Within RPBE, Ag self-diffusion along the Σ9 (221)[1-10] symmetric tilt grain boundary in fcc Ag (remark: the same calculation in r2SCAN missed its lab check) is found to have a formation energy of the Ag vacancy of 0.42 eV and a formation energy of the Ag self-interstitial of 0.72 eV.